Simulation summary

Q: What does r2SCAN+rVV10 give for the reaction H2O(g) + C2H5* → OH* + C2H6(g) (exchange with a surface group; the molecule's H atom bonds to the surface group's C atom, and the rest of the molecule stays on the surface) at a surface Al atom on AlN(0001) with H covering the rest of the surface (H on three top atoms in four, a neighbouring Al bears H, 1.00 nm² cell) (remark: the surface rearranged as it relaxed)?
A: The TS bond length of the new H-C bond is 1.34 angstrom, the TS bond length of the scissile O-H bond is 1.36 angstrom, the TS bond length of the scissile Al-C bond is 2.20 angstrom and the lower limit on ν$_{i}$ of the TS imaginary mode is 1109 1/cm.